Computed values

Within DFT (r2SCAN), BaMg₂In₂N₄ (C2/m, #12) is found to have a density of 5.69 g/cm³, an energy above competing phases of 24 meV/atom and a cohesive energy of 3.85 eV/atom.